Simulation summary

When intermetallic Ti₂PtNiSn₂ in R3m is calculated with MACE-MPA-0 (machine-learned potential), the elastic constant C44 is 53.00 GPa.
We ran GGA-PBEsol on cadmium zinc sulfide (CdZn₃S₄) in P3m1 (ε_biax = +3% in the (0001) plane, all other strains zero) and found that its average nearest-neighbor distance is 2.372 Å, its d_min(S–first shell) is 2.338 Å and its longest S bond length in the first coordination shell is 2.548 Å.
We ran LDA on Re₄S₅SeTe₂ in P3m1 and found that its mean density of states in a window of roughly ±0.4 eV centred on E_F is 0.743 states/eV per atom.
We ran PET-OMat-S+D3(BJ) (machine-learned potential) on aluminum gallium nitride (AlGaN₂) in P4/mmm ([110] axis strained uniaxially by +0.5%) and found that its volume is 8.9 Å³/atom.
We ran WC on Pb₂SiC in Cm (remark: doubtful: it includes the strain energy of another functional's geometry) and found that its formation energy per atom is 0.50 eV per atom.
When strontium hafnium tin oxide (Sr₂HfSnO₆) in Fm3̄m (under an applied pressure of 4.5 GPa) is calculated with r²SCAN, the volume is 13.3 Å³/atom.
We ran GGA-PBEsol on wurtzite aluminum nitride (biaxially strained by -0.8% in the (101̄0) plane) and found that its hole effective mass m_h* harmonically averaged over directions is 0.654 m_e, its total energy per atom referenced to zero strain is 1.665 meV atom⁻¹ and its average in-plane normal stress (+ tensile, − compressive) is -3.197 GPa.
When PbSiGe2 in P-4m2 is calculated with GGA-PBE, the mass per unit volume is 5.843 g cm⁻³, the average nearest-neighbor distance is 2.545 Å, the cell length a is 4.205 Å, the lattice constant c is 6.116 Å and the mean distance d_avg of the 4 nearest atoms from the Pb site is 2.724 Å.
When β-cadmium diphosphide in P4₃2₁2 is calculated with PET-MAD-S 1.6 (machine-learned potential), the formation energy per atom is -0.20 eV per atom.
When Hg₂SeTe in P3m1 is calculated with GGA-PBEsol, the bulk modulus B is 45 GPa.
We ran r²SCAN on molybdenum tungsten oxide (MoWO₅) in I4mm (under an applied pressure of 10 GPa) and found that its mean density of states in a window of roughly ±0.2 eV centred on E_F is 0.379 states/eV per atom.
When a 2D sheet of indium gallium sulfide (InGaS₂) is calculated with HSEsol, the calculated direct gap E_g,dir is 3.121 eV.